binary-encounter-Bethe (BEB) theory on G0W0 levels//ωB97X-D3(BJ) gives gaseous PbO (name: lead monoxide) (remark: not checked against measurements; too low, as an outer core shell is left out) a total electron-impact ionization cross section at 10 eV of 0.167 Å², a total electron-impact ionization cross section at 12 eV of 0.878 Å², a total electron-impact ionization cross section at 15 eV of 1.85 Å², a total electron-impact ionization cross section at 20 eV of 3.30 Å², a total electron-impact ionization cross section at 30 eV of 5.02 Å² and a total electron-impact ionization cross section at 50 eV of 6.24 Å².
r2SCAN gives the 14 Zn atoms in amorphous oxide with a metal composition of In:Ga:Zn = 3:1:1 (defect-free, quenched sample 8) (remark: not checked against measurements; a learned potential made the glass) a mean initial-state Zn 1s binding-energy shift (of the 9 bonded to 4 O, relative to the mean of all) of 0.01 eV and a mean initial-state Zn 1s binding-energy shift (of the 3 bonded to 5 O, relative to the mean of all) of -0.27 eV.